DFT results

- gaseous SnOBr2, name: dibromooxotin: ωB97M-V//ωB97X-D3(BJ) Br(4p) character of the attached electron's orbital at the anion's equilibrium geometry 33 %, Sn(5s) character of the attached electron's orbital at the anion's equilibrium geometry 30 %, Sn(5p) character of the attached electron's orbital at the anion's equilibrium geometry 23 %, O(2p) character of the attached electron's orbital at the anion's equilibrium geometry 9 %, RMS orbital radius of the additional electron in the relaxed negative ion 2.2 angstrom